Calculated properties

compound & symmetry & case & theory & result \\
\hline
ZnGeN$_{2}$ & P-6m2 & - & DFT (LDA) & average DOS within approximately ±0.2 eV of the Fermi level 0.332 states/eV per atom; mean magnitude of the group velocity on the Fermi surface 3.649 10⁵ m/s \\
Ba$_{2}$CaReO$_{6}$ & Fm-3m & at 3 gigapascals & DFT-PBE & average DOS within approximately ±0.2 eV of the Fermi level 0.403 states/eV per atom \\
TaNbCN & P3m1 & under biaxial strain of -3.6% in the (10-10) plane, other dimensions fixed & revPBE & average DOS within approximately ±0.2 eV of the Fermi level 0.603 states/eV per atom; mean magnitude of the group velocity on the Fermi surface 3.954 10⁵ m/s; E(ε) − E(0) 59.85 meV per atom; average in-plane stress (tensile positive) -20.53 GPa \\
AgCu$_{2}$Al & R3m & at 1.5 gigapascals & DFT (r2SCAN) & average DOS within approximately ±0.2 eV of the Fermi level 0.258 states/eV per atom \\